Calculated properties

transition-state theory on ωB97M-V//r²SCAN+rVV10 run on amorphous SiO2 with 4.1×10¹⁴ OH/cm², reaction O-H* + HfCp(NMe2)3 → O-Hf(C5H5)(NMe2)2* + HNMe2 (HfCp(NMe2)3 = (cyclopentadienyl)tris(dimethylamido)hafnium) at a full inhibitor layer of CF3COOH (bound by CF3COOH + OH* → C2O2F3* + H2O; 3.4 per nm²), less one molecule per cell,, 1.45 nm² cell, gas at 10 Pa (remark: not checked against measurements; one patch of a glass that a learned potential made; the slab has a lower form; with estimated vibrations) finished: lg(r_net / s⁻¹) per site, competing pathways excluded, T = 150 °C = 4.1, lg(r_net / s⁻¹) per site, competing pathways excluded, T = 250 °C = 3.8, lg(r_net / s⁻¹) per site, competing pathways excluded, T = 350 °C = 2.9
transition-state theory on rev-vdW-DF2//r²SCAN+rVV10 run on OH-terminated amorphous TiO2 (4.1 OH per nm²) carrying O-Ru(C5H5)* formed via O-H* + RuCp2 → O-Ru(C5H5)* + CpH, reaction Ru(C5H5)* + H2 → RuH* + CpH, 1.46 nm² cell, gas at 10 Pa (remark: not checked against measurements; a higher saddle may lie on the way; a structure isn't fully relaxed; includes a rearrangement of the surface; one patch of a glass that a learned potential made; the adsorbed and transition states count from slightly different forms of the surface; the reference surface relaxed to a lower form; with estimated vibrations) finished: lg(r_net / s⁻¹) per site, competing pathways excluded, T = 150 °C = -27.1, lg(r_net / s⁻¹) per site, competing pathways excluded, T = 250 °C = -20.6, lg(r_net / s⁻¹) per site, competing pathways excluded, T = 350 °C = -16.3, lg(r_net / s⁻¹) per site, competing pathways excluded, T = 450 °C = -13.1
transition-state theory on r²SCAN+rVV10 run on Si(110) at 1 ML H coverage (one H on every top-layer Si), reaction Si-H* + MoCl5 → Si-Cl* + MoHCl4, 1.25 nm² cell, gas at 10 Pa (remark: this method missed its lab check on sticking probabilities) finished: lg(r_net / s⁻¹) per site, competing pathways excluded, T = 150 °C = -6.6, lg(r_net / s⁻¹) per site, competing pathways excluded, T = 250 °C = -5.5, lg(r_net / s⁻¹) per site, competing pathways excluded, T = 350 °C = -4.7, lg(r_net / s⁻¹) per site, competing pathways excluded, T = 450 °C = -4.0
transition-state theory on rev-vdW-DF2//r²SCAN+rVV10 run on Si0.5Ge0.5(100)-(2×1), with one H on each dimer atom, reaction Ge-H* + Si3H8 → Ge-SiH(SiH3)2* + H2, 1.22 nm² cell, gas at 10 Pa (remark: this method missed its lab check on sticking probabilities; one random arrangement of the alloy) finished: lg(r_net / s⁻¹) per site, competing pathways excluded, T = 150 °C = -15.1, lg(r_net / s⁻¹) per site, competing pathways excluded, T = 250 °C = -12.3, lg(r_net / s⁻¹) per site, competing pathways excluded, T = 350 °C = -10.3, lg(r_net / s⁻¹) per site, competing pathways excluded, T = 450 °C = -8.9
transition-state theory on rev-vdW-DF2//r²SCAN+rVV10 run on clean (100)-oriented TiN surface, reaction Hf(MeCp)2Me2 → C14H19Hf* + H* (by C-H scission, with the H going to the surface's N; Hf(MeCp)2Me2 = dimethylbis(methylcyclopentadienyl)hafnium), 1.78 nm² cell, gas at 10 Pa (remark: this method missed its lab check on sticking probabilities; the product can fall back, so it assumes a further step that takes 1 s; with estimated vibrations) finished: lg(r_net / s⁻¹) per site, competing pathways excluded, T = 150 °C = -16.2, lg(r_net / s⁻¹) per site, competing pathways excluded, T = 250 °C = -16.1, lg(r_net / s⁻¹) per site, competing pathways excluded, T = 350 °C = -16.0, lg(r_net / s⁻¹) per site, competing pathways excluded, T = 450 °C = -15.9
transition-state theory on ωB97M-V//r²SCAN+rVV10 run on amorphous Al2O3 with 7.2×10¹⁴ OH/cm², reaction [C8H17O3P]H* + MoO2Cl2 → [C8H17O3P]MoO2Cl* + HCl at a full inhibitor layer of octylphosphonic acid (bound by OctPO3H2 → OctPO3H2*; 4.5 per nm²), 1.11 nm² cell, gas at 10 Pa (remark: not checked against measurements; a chelated product may be lower; from a constrained structure, not a true saddle; one patch of a glass that a learned potential made; the constraint may raise the top; the products lie above the transition state; the reference layer relaxed to a lower form; the slab has a lower form; with estimated vibrations) finished: lg(r_net / s⁻¹) per site, competing pathways excluded, T = 250 °C = -8.4, lg(r_net / s⁻¹) per site, competing pathways excluded, T = 400 °C = -6.5, lg(r_net / s⁻¹) per site, competing pathways excluded, T = 550 °C = -5.3
transition-state theory on r²SCAN+rVV10 run on pristine W(110), reaction [C6H5O]* + Hf(NMe2)4 → NMe2* + [C6H5O]Hf(NMe2)3* (Hf(NMe2)4 = tetrakis(dimethylamido)hafnium) at a full inhibitor layer of phenol (bound by phenol → C6H5O* + ½ H2; 2.7 per nm²), 1.48 nm² cell, gas at 10 Pa (remark: not checked against measurements; an unconfirmed saddle; the product can fall back, so it assumes a further step that takes 1 s; with estimated vibrations) finished: lg(r_net / s⁻¹) per site, competing pathways excluded, T = 150 °C = -13.1, lg(r_net / s⁻¹) per site, competing pathways excluded, T = 250 °C = -14.4, lg(r_net / s⁻¹) per site, competing pathways excluded, T = 350 °C = -15.2
transition-state theory on r²SCAN+rVV10 run on aminated monoclinic HfO2(001), with 3.8 bridging NH2 and 3.8 bridging OH per nm², reaction Hf(NMe2)4 → HfC8H24N4(H)* (in which the surface's O-H bond parts, with what it took from the surface in brackets; Hf(NMe2)4 = tetrakis(dimethylamido)hafnium), 1.06 nm² cell, gas at 10 Pa (remark: this method missed its lab check on sticking probabilities; crowded by its periodic images; the product can fall back, so it assumes a further step that takes 1 s; the slab has a lower form; with estimated vibrations) finished: lg(r_net / s⁻¹) per site, competing pathways excluded, T = 150 °C = 3.7, lg(r_net / s⁻¹) per site, competing pathways excluded, T = 250 °C = -0.6, lg(r_net / s⁻¹) per site, competing pathways excluded, T = 350 °C = -3.7, lg(r_net / s⁻¹) per site, competing pathways excluded, T = 450 °C = -5.9